Simulation summary

beta-V2O5 (space group P21/m), interstitial Li; r2SCAN+rVV10 with HSE06 band edges (remark: further charges may be stable); no. of unpaired electrons for defect charge +1: 0.00; no. of unpaired electrons for defect charge 0: 1
(010)-oriented columbite-type nickel metavanadate surface, terminated by 2 O over 4 O, from the bulk band edges; HSE06; ionization energy: 8.84 eV
NaBS2 (sodium metathioborate) (space group R-3c), hydrogen in an interstitial position; r2SCAN with HSE06 band edges; transition level ε(1+/1-) measured from the VBM: 1.50 eV; transition level ε(1+/1-) measured down from the CBM: 1.99 eV
BaP4Te2 (space group Pnma), selenium atom occupying a phosphorus lattice site, 4c lattice site at (0.1, 0.25, 0.67) in reduced coordinates; DD-RSH-CAM; transition level ε(1+/1-) measured from the VBM: 1.06 eV; transition level ε(1+/1-) measured down from the CBM: 0.66 eV
ScSb3Te6 (space group R-3m); HSE06; calculated Eg (1L): 1.14 eV
(211)-oriented α-manganese tetrafluoride surface, terminated by F over F and 3 F; r2SCAN+U; calculated surface bandgap Eg: 1.60 eV
Ti7TaN8 (space group Fm-3m), dilute Al solute; r2SCAN (remark: it replaces Ta; with a chemical potential of -1.56 eV for the replaced atom); enthalpy of dissolution of the solute from its elemental form: -1.61 eV
manganese nickel rhodium phosphide (Mn3Ni2RhP3) (space group Amm2), (011) facet, terminated by Mn over P and Rh; r2SCAN; electron work function: 4.44 eV
FeOBr (space group Pmmn); r2SCAN+U+rVV10; formation energy per atom: -1.23 eV per atom
rubidium bismuth chromium oxide (RbBiCr4O14) (space group P2_1/c), bismuth vacancy; r2SCAN with HSE06 band edges; zero-phonon transition energy for electron capture by the q = +1 defect: 1.83 eV; Franck–Condon shift for electron capture at charge +1: 1.02 eV; PL band maximum ħω_max for radiative capture of a CBM electron in charge state +1: 0.81 eV; full width at half maximum of the emission band at 300 K for electron capture at charge +1: 0.60 eV
Si (silicon), platinum–carbon complex (Pt_{Si}–C_{Si}); r2SCAN; complex binding energy (C_{Si}[0] + Pt_{Si}[0] ⇌ (C_{Si}–Pt_{Si})[0], isolated defects minus complex): 0.61 eV; complex binding energy (C_{Si}[0] + Pt_{Si}[1-] ⇌ (C_{Si}–Pt_{Si})[1-], isolated defects minus complex): 0.52 eV
MgB2C2 (space group Cmce), magnesium self-interstitial, at the allowed chemical potentials that minimize its formation energy; r2SCAN with HSE06 band edges (remark: further charges may be stable); defect formation energy E^f for a mid-gap Fermi level: 0.18 eV